We ran HSE03 on Sc2Bi2Sb2Te9 (space group Cm) and found that its calculated minimum vertical band gap is 1.041 eV.
When BaMgY2O5(100) surface (space group Immm) (5.6-Å-thick slab) is calculated with HSE06, the calculated minimum vertical band gap is 3.111 eV.